Simulation summary

Task: estimate the GGA-PBEsol result for Ti2V2Pt (#139).
Answer: V/N 14.4 Å^3/atom

Task: estimate the HSE06 hybrid DFT result for Hf5Te (#12).
Answer: V/N 22.4 Å^3/atom